Calculated properties

compound & symmetry & system & functional & result \\
\hline
Mn₃Ni₂AgP₃ (manganese nickel silver phosphide) & #38 & (001) plane strained biaxially by +1.6% & DFT-r2SCAN & net magnetic moment 1.10 μB per atom \\
TiZrC₂ (titanium zirconium carbide) & #166 & - & DFT (LDA) & density of states within about 0.2 eV of the Fermi level 0.158 states/eV per atom; mean Fermi velocity 5.379 10⁵ m/s \\
VMoS5 & I4mm & - & DFT-PBE & density 2.383 g/cm³; mean distance to the nearest neighbour 2.219 Å; lattice constant a 6.251 Å; lattice constant c 10.96 Å; mean distance from the S site to its 2 nearest neighbours 2.260 Å \\
face-centered cubic Au & - & - & DFT-PBE & density of states within about 0.2 eV of the Fermi level 0.276 states/eV per atom; mean Fermi velocity 13.61 10⁵ m/s \\